## platinum selenide Pt3Se4 [R-3m, no. 166], neutral C interstitial defect, simulation box of 28 atoms
HSE03 results
DOS within ~0.4 eV of E_F: 0.289 states/eV per atom

## Ge2Bi2Se5 (010) surface [Cm, no. 8], 5.7 Å thick layer
TM results
VBM depth below vacuum: 4.72 eV

## tin ditelluride [P-3m1, no. 164]
DFT-PBEsol results
DOS within ~0.2 eV of E_F: 0.544 states/eV per atom
Fermi velocity averaged over the Fermi surface: 9.247 10⁵ m/s

## hafnium niobium carbide Hf4NbC5 [C2/m, no. 12], neutral missing Hf atom (site 2 of 2), vs. pure elements, 30 atoms/cell
TM results
remark: doubtful: it includes the strain energy of another functional's geometry
formation energy: 8.82 eV